DFT results

Crystal, Space group, Case, Theory, Density of states within about 0.4 eV of the Fermi energy [states/eV per atom]
NiRu₃, #187, "gold substitutional on nickel, substitution level 1/9", BEEF-vdW, 1.037